CaO by SevenNet-0 (machine-learned potential) → formation energy -3.0 eV/atom; vs measured: formation enthalpy = -635.09 kJ/mol
CrMnAs<sub>2</sub>, slab model of the (010) surface, thickness ≈ 12 Å, indices referred to the ordered cell, Mo substituted for the outermost Cr by DFT-PBEsol → density of states within about 0.2 eV of the Fermi level 0.780 states/eV per atom, spin polarisation near the Fermi level 11.37 %
Cs2PtI6 [Fm-3m], Al substituting for Pt, 1 in 4 by DFT (r2SCAN) → lattice constant a 11.55 Å, mean distance from the doped site to its 6 nearest neighbours 2.778 Å, change in volume per atom -0.574 %
tetragonal Hf<sub>2</sub>Ti<sub>6</sub>CN<sub>7</sub> [I4/mmm], neutral vacancy on the N sublattice (V<sub>N</sub>) (site 2 of 3), 32-atom simulation cell, with respect to the elemental phases by DFT-PBEsol → formation energy 2.9 eV
orthorhombic AuCuO [Cmme], Zn substituting for Au (Zn<sub>Au</sub>), 1 out of 8 by PET-MAD-S 1.6+D3(BJ) (machine-learned potential) → substitution energy -1.3 eV
monoclinic RbNaTiO<sub>3</sub> [C2/c] by DFT-PBEsol → mean distance from Na to its 5 nearest neighbours 2.331 Å
monoclinic BaHgPb [C2/m] by PW91 → density of states within about 0.4 eV of the Fermi level 0.327 states/eV per atom
trigonal TiSTe [P3m1], 2D sheet, 1-layer slab by rVV10 → work function 5.1 eV
hexagonal ordered W<sub>0.8</sub>Mo<sub>0.2</sub>N [P-6m2] by DFT-PBE → lattice constant a 2.871 Å, lattice constant c 14.50 Å
orthorhombic WSnTe<sub>4</sub> [Imma], (110) face, film thickness 8.4 Å by DFT (r2SCAN) → mean distance to the nearest neighbour 2.702 Å, distance between the film's outermost nuclei 6.102 Å, shortest distance between two atoms 2.582 Å
rhombohedral Sr<sub>2</sub>NI [R-3m], (11-20) face, film thickness 4.0 Å by DFT-PBEsol → electron affinity 1.8 eV
InAlPAs [R3m], Si substituting for In, 1 in 7 by DFT (LDA) → lattice constant a 4.005 Å, lattice constant c 19.88 Å, mean distance from the doped site to its 4 nearest neighbours 2.334 Å, change in volume per atom -2.407 %
orthorhombic Sr<sub>2</sub>CuO<sub>3</sub> [Immm] by MACE-MPA-0 (machine-learned potential) → formation energy -2.2 eV/atom
rhombohedral YInScAlO<sub>6</sub> [R3], Sn substituting for Al (Sn<sub>Al</sub>), 1 out of 4 by DFT (r2SCAN) → lattice constant a 5.413 Å, lattice constant c 13.91 Å, mean distance from the doped site to its 6 nearest neighbours 2.060 Å, change in volume per atom 2.964 %
wolframite-type MgWO<sub>4</sub>, (010) face, film thickness 11.5 Å by DFT-PBEsol → ionization energy 7.2 eV
chalcopyrite BeSnAs<sub>2</sub>, neutral vacancy on the As sublattice (V<sub>As</sub>), supercell of 32 atoms by DFT-PBEsol (remark: doubtful: the moment doesn't fit the electron count, so bands are partly filled on this k-mesh) → net spin moment of the cell 0.607 μB, largest spin moment on one atom 0.052 μB